Calculated properties

Task: estimate the PET-OMat-S (machine-learned potential) result for rhombohedral PbSi₄ (space group R3m, #160).
Answer: E_f 0.28 eV atom⁻¹

Task: estimate the SCAN result for InGa3Al2As6 (space group Cm) (remark: doubtful: it includes the strain energy of another functional's geometry).
Answer: E_f -0.43 eV atom⁻¹

Q: What does PW91 give for rhombohedral Li₂TaOsO₆ (space group R3, #146) (remark: doubtful: it includes the strain energy of another functional's geometry)?
A: The E_f is -2.03 eV atom⁻¹.

In experiments on CuBiS2 (Pnma), the formation enthalpy is -138.2 kJ/mol (298 K, EMF).
Q: What does optB88-vdW give for orthorhombic CuBiS₂ (space group Pnma, #62) (remark: doubtful: it includes the strain energy of another functional's geometry)?
A: The E_f is -0.40 eV atom⁻¹.

Task: estimate the rSCAN result for NbW3S8 (space group P-6m2) (remark: doubtful: it includes the strain energy of another functional's geometry).
Answer: E_f -1.00 eV atom⁻¹

Task: estimate the GGA-PBE result for rhombohedral ZnGeN₂ (space group R3m, #160) (remark: doubtful: it includes the strain energy of another functional's geometry).
Answer: E_f 0.03 eV atom⁻¹

Q: What does GGA-PBE give for cubic Ca₃ZnO₄ (space group Pm-3m, #221)?
A: The E_f is -2.49 eV atom⁻¹.

Q: What does PBE+U give for rhombohedral GdCo₁₂Si₆ (space group R-3m, #166)?
A: The E_f is -0.36 eV atom⁻¹.

Q: What does GGA-PBE give for tetragonal BaZrGa₆ (space group P4/mmm, #123)?
A: The E_f is -0.25 eV atom⁻¹.

Task: estimate the GGA-PBE result for cubic Fe₇W (space group Im-3m, #229) (remark: doubtful: it includes the strain energy of another functional's geometry).
Answer: E_f 0.05 eV atom⁻¹

Q: What does LAK give for HfTi3AlN3 (space group P-6m2) (remark: doubtful: it includes the strain energy of another functional's geometry)?
A: The E_f is -1.51 eV atom⁻¹.

Task: estimate the r2SCAN+rVV10 result for triclinic WMoTeSe₃ (space group P1, #1).
Answer: E_f -0.55 eV atom⁻¹

Task: estimate the GGA-PBEsol result for tetragonal ZrVC₂ (space group P4/mmm, #123).
Answer: E_f -0.51 eV atom⁻¹

Task: estimate the GGA-PBEsol result for Sr2RuNbO6 (space group I4/m).
Answer: E_f -2.56 eV atom⁻¹

Task: estimate the SevenNet-l3i5 (machine-learned potential) result for KNaMgF4 (space group I4mm).
Answer: E_f -3.12 eV atom⁻¹

Q: What does BLYP give for tetragonal Ni₂Cu₃Al₃ (space group P4mm, #99) (remark: doubtful: it includes the strain energy of another functional's geometry)?
A: The E_f is -0.19 eV atom⁻¹.

Task: estimate the GGA-PBEsol result for hexagonal MnHfSi (space group P6₃/mmc, #194) (remark: doubtful).
Answer: E_f -0.47 eV atom⁻¹

Task: estimate the rSCAN result for Hf2ZrTiSe8 (space group I-42m) (remark: doubtful: it includes the strain energy of another functional's geometry).
Answer: E_f -1.18 eV atom⁻¹

Experiment gives SiO2 (alpha, P3121) a formation enthalpy of -910.94 kJ/mol, or -3.1471 eV/atom (298 K).
Task: estimate the GGA-PBE result for orthorhombic tridymite (SiO₂) (space group C222₁, #20).
Answer: E_f -2.80 eV atom⁻¹

Q: What does PET-OMat-S+D3(BJ) (machine-learned potential) give for orthorhombic Hf₂N₂ClBr (space group Pmm2, #25)?
A: The E_f is -1.99 eV atom⁻¹.

Task: estimate the LDA result for cubic Ba₂InTaO₆ (space group Fm-3m, #225) (remark: doubtful: it includes the strain energy of another functional's geometry).
Answer: E_f -3.15 eV atom⁻¹

Task: estimate the LDA result for cubic BaSnSO₆ (space group F-43m, #216).
Answer: E_f -1.70 eV atom⁻¹

Q: What does r2SCAN+D3(BJ) give for orthorhombic Nb₂WMoSe₈ (space group Pmm2, #25)?
A: The E_f is -0.82 eV atom⁻¹.

Q: What does LDA give for HfSnNbS6 (space group P3m1) (remark: doubtful: it includes the strain energy of another functional's geometry)?
A: The E_f is -1.10 eV atom⁻¹.